amorphous ternary oxide containing gallium and zinc in a mole ratio of 2 to 1, O atom (bonded to 2 Ga and 1 Zn; 3.20 Å from the defect) at interstitial H (charge +1; as a hydroxyl; nearest metals Zn at 2.4 Å, Ga at 2.5 Å, Ga at 2.8 Å, Ga at 2.8 Å and Ga at 2.9 Å) | r2SCAN (remark: such values missed their lab check; a learned potential made the glass; includes a lasting rearrangement of the glass) | quadrupole coupling C_Q of ¹⁷O: 5.49 MHz | field-gradient asymmetry η: 0.48
amorphous In-Zn oxide (In:Zn = 2:1), O atom (bonded to 4 In; 2.70 Å from the defect) at an O vacancy holding one H (charge +1; as H on metal; the missing O was bonded to 3 In; nearest metals In at 2.0 Å, In at 2.3 Å, In at 3.4 Å, In at 3.6 Å and In at 3.8 Å) | r2SCAN (remark: such values missed their lab check; a learned potential made the glass) | quadrupole coupling C_Q of ¹⁷O: 1.17 MHz | field-gradient asymmetry η: 0.29
amorphous In-Ga oxide (In:Ga = 1:5), O atom (bonded to 3 Ga; 3.50 Å from the defect) at an O vacancy (charge +2; the missing O was bonded to 3 Ga; nearest metals Ga at 1.9 Å, Ga at 2.2 Å, Ga at 2.8 Å, Ga at 3.0 Å and Ga at 3.3 Å) | r2SCAN (remark: such values missed their lab check; a learned potential made the glass; includes a lasting rearrangement of the glass) | quadrupole coupling C_Q of ¹⁷O: 5.97 MHz | field-gradient asymmetry η: 0.66
non-crystalline In–Ga–Zn oxide with [In]:[Ga]:[Zn] = 2:3:1, O atom (bonded to 2 In and 1 Ga; 2.99 Å from the defect) at interstitial H (charge +1; as a hydroxyl; nearest metals Ga at 2.4 Å, In at 2.5 Å, Ga at 2.5 Å, Ga at 2.8 Å and Ga at 3.0 Å) | HSE06 on r2SCAN geometries (remark: such values missed their lab check; a learned potential made the glass; includes a lasting rearrangement of the glass) | quadrupole coupling C_Q of ¹⁷O: 6.27 MHz
amorphous Ga-Zn oxide (Ga:Zn = 1:1), O atom (bonded to 1 Ga and 3 Zn; 2.51 Å from the defect) at an O vacancy with one H 2.2 Å away (charge -1; as H on metal; the missing O was bonded to 2 Ga and 2 Zn; the metals nearest to the vacant site are Ga at 1.4 Å, Ga at 1.6 Å, Zn at 2.1 Å, Zn at 2.6 Å and Zn at 2.7 Å) | LAK on r2SCAN geometries (remark: such values missed their lab check; a learned potential made the glass; metals trap two of the electrons) | quadrupole coupling C_Q of ¹⁷O: 2.78 MHz
amorphous ternary oxide containing gallium and zinc in a mole ratio of 5 to 1, O atom (bonded to 2 Ga and 1 Zn; 3.68 Å from the defect) at interstitial H (charge -1; as a hydroxyl; nearest metals Ga at 2.3 Å, Ga at 2.4 Å, Ga at 2.6 Å, Zn at 2.7 Å and Ga at 3.1 Å) | r2SCAN (remark: such values missed their lab check; a learned potential made the glass; metals trap two of the electrons) | quadrupole coupling C_Q of ¹⁷O: -2.91 MHz | field-gradient asymmetry η: 0.76
non-crystalline In–Ga–Zn oxide with [In]:[Ga]:[Zn] = 1:3:6, O atom (bonded to 4 Zn at 1.93 to 2.07 Å), defect-free, quenched sample 8 | r2SCAN (remark: such values missed their lab check; a learned potential made the glass) | quadrupole coupling C_Q of ¹⁷O: 1.01 MHz | field-gradient asymmetry η: 0.56
amorphous In-Ga-Zn oxide (In:Ga:Zn = 1:2:1), O atom (bonded to 1 In and 2 Ga; 2.96 Å from the defect) at an O vacancy holding one H (charge -1; as H on metal; the missing O was bonded to 1 In and 2 Ga; nearest metals Ga at 1.9 Å, Ga at 1.9 Å, Zn at 3.0 Å, Ga at 3.1 Å and Ga at 3.2 Å) | LAK on r2SCAN geometries (remark: such values missed their lab check; a learned potential made the glass; it may ionize in a larger cell; metals trap two of the electrons, and in HSE06 such forms are almost never as stable as charge +1; includes a lasting rearrangement of the glass) | quadrupole coupling C_Q of ¹⁷O: 5.60 MHz
amorphous In-Ga oxide (In:Ga = 1:2), O atom (bonded to 2 In and 2 Ga; 2.74 Å from the defect) at interstitial H (charge -1; as H on metal; nearest metals In at 1.8 Å, Ga at 2.3 Å, Ga at 2.5 Å, In at 3.0 Å and In at 3.1 Å) | r2SCAN (remark: such values missed their lab check; a learned potential made the glass; usually not the lowest form at this charge) | quadrupole coupling C_Q of ¹⁷O: 2.04 MHz | field-gradient asymmetry η: 0.89
amorphous ternary oxide containing gallium and zinc in a mole ratio of 1 to 2, O atom (neighbours Ga at 1.94 Å (which has 4 O), Zn at 1.99 Å (4 O), Zn at 2.04 Å (3 O), Ga at 2.10 Å (5 O); 2.61 Å from the defect) at interstitial H (charge -1; as H on metal; nearest metals Zn at 1.6 Å, Zn at 1.7 Å, Ga at 2.5 Å, Zn at 2.9 Å and Zn at 2.9 Å) | HSE06 on r2SCAN geometries (remark: such values missed their lab check; a learned potential made the glass; usually not the lowest form at this charge; includes a lasting rearrangement of the glass) | quadrupole coupling C_Q of ¹⁷O: -2.50 MHz | field-gradient asymmetry η: 0.21
non-crystalline In–Ga–Zn oxide with [In]:[Ga]:[Zn] = 3:2:1, O atom (bonded to 2 In and 1 Zn; 3.61 Å from the defect) at interstitial H (charge +1; as a hydroxyl; nearest metals Zn at 2.4 Å, In at 2.5 Å, Zn at 2.5 Å, Ga at 2.6 Å and Zn at 2.7 Å) | LAK on r2SCAN geometries (remark: such values missed their lab check; a learned potential made the glass; the sign means little, as η is near 1) | quadrupole coupling C_Q of ¹⁷O: 4.09 MHz
a-InGaZnO₄ cooled at a rate of 3 × 10¹² K/s, O atom (bonded to 2 In, 1 Ga and 1 Zn; 3.72 Å from the defect) at interstitial H (charge +1; as a hydroxyl; nearest metals Ga at 2.4 Å, Zn at 2.5 Å, In at 2.9 Å, Zn at 3.0 Å and Ga at 3.3 Å) | HSE06 on r2SCAN geometries (remark: such values missed their lab check; a learned potential made the glass) | quadrupole coupling C_Q of ¹⁷O: -1.80 MHz
non-crystalline In–Ga–Zn oxide with [In]:[Ga]:[Zn] = 1:4:1, O atom (bonded to 2 Ga; 2.61 Å from the defect) at an O vacancy holding one H (charge +1; as H on metal; the missing O was bonded to 2 Ga and 1 Zn; nearest metals Ga at 1.7 Å, Ga at 2.2 Å, Zn at 2.7 Å, Ga at 2.9 Å and Ga at 3.5 Å) | LAK on r2SCAN geometries (remark: such values missed their lab check; a learned potential made the glass; the sign means little, as η is near 1) | quadrupole coupling C_Q of ¹⁷O: 4.50 MHz
non-crystalline In–Ga–Zn oxide with [In]:[Ga]:[Zn] = 5:1:6, O atom (bonded to 1 In and 3 Zn; 3.72 Å from the defect) at interstitial H (charge +1; as a hydroxyl; nearest metals Zn at 2.4 Å, Zn at 2.4 Å, In at 2.6 Å, Ga at 2.7 Å and In at 2.9 Å) | LAK on r2SCAN geometries (remark: such values missed their lab check; a learned potential made the glass) | quadrupole coupling C_Q of ¹⁷O: 1.29 MHz
amorphous ternary oxide containing indium and gallium in a mole ratio of 1 to 1, O atom (bonded to 3 In and 1 Ga; 3.79 Å from the defect) at interstitial H (charge +1; as a hydroxyl; nearest metals In at 2.5 Å, In at 2.6 Å, In at 2.7 Å, Ga at 2.8 Å and Ga at 2.8 Å) | HSE06 on r2SCAN geometries (remark: such values missed their lab check; a learned potential made the glass; includes a lasting rearrangement of the glass; the sign means little, as η is near 1) | quadrupole coupling C_Q of ¹⁷O: -2.18 MHz
amorphous In-Ga oxide (In:Ga = 2:1), O atom (bonded to 2 In and 1 Ga at 1.87 to 2.10 Å) (the lower in coupling of 2 such), defect-free, quenched sample 6 | HSE06 on r2SCAN geometries (remark: such values missed their lab check; a learned potential made the glass) | quadrupole coupling C_Q of ¹⁷O: 4.72 MHz